| Formula | System | Theory | Remark | Ionization energy [eV] |
|---|---|---|---|---|
| HfSeTe | 2D form | HSE | doubtful: this k-mesh is coarse for a metal | 5.1 |
| Pb2Sn2I7Br | 2D form, in-plane εxx = εyy = +2% | HSE | - | 6.7 |
| In5GaTe2Se4 | 2D form, in-plane εxx = εyy = +1.5% | revPBE | doubtful | 5.5 |
| BaSiCS | 2D form, at the lattice parameters of PbSiCS | HSE | doubtful | 5.2 |
| GeSe | 2D form, uniaxially strained in-plane by +2%, normal to a shortest lattice vector | HSE | - | 4.4 |
| ordered W0.5Mo0.5Te2 | 2D form, in-plane εxx = εyy = +1.6% | r²SCAN | - | 5.0 |
| ordered W0.5Mo0.5S2 | 2D form | GGA-PBE | - | 5.8 |
| In6TeS5 | 2D form, uniaxially strained by +1.5% along a shortest lattice vector | GGA-PBE | doubtful | 6.3 |